First-principles data

PtNiGe2 [Pmc2_1, orthorhombic], +1.2% (001) biaxial strain by PBE -> lattice parameter along the a axis 3.651 Å, unit-cell parameter b 6.147 Å, lattice parameter c 5.519 Å, mass density 10.70 g/cc, mean distance to the closest neighbouring atom 2.431 Å, shortest center-to-vertex distance in the Ni coordination polyhedron 2.415 Å
InGaSe2 [P-6m2, hexagonal] by r2SCAN+D3(BJ) -> calculated lowest direct band-gap energy E_dir 0.997 eV
HfZrTiGeO8 [I-4, tetragonal], +0.75% uniaxial deformation along [001] by PET-MAD-S 1.6 (machine-learned potential) -> strain energy 0.559 meV atom⁻¹, tension-positive uniaxial stress 2.143 GPa
Sc2Ti2O7 [Fd-3m] by r²SCAN -> mean atomic volume 10.8 Å³ per atom
Y2Al3N5 [R-3m] by PET-OMat-S+D3(BJ) (machine-learned potential) -> mean atomic volume 10.6 Å³ per atom
ScBN2 [C2/m, monoclinic] by PBE -> shortest center-to-vertex distance in the N coordination polyhedron 1.422 Å, longest N bond length in the first coordination shell 1.563 Å
HfZrNb2O8 [Pm, monoclinic], +1.5% uniaxial deformation along [001] by MACE-MPA-0 (machine-learned potential) -> mean atomic volume 11.4 Å³ per atom
Sc3B5N8 [P3m1, trigonal] by r2SCAN+D3(BJ)+SOC -> mean density of states in a window of roughly ±0.4 eV centred on EF 0.252 states/eV per atom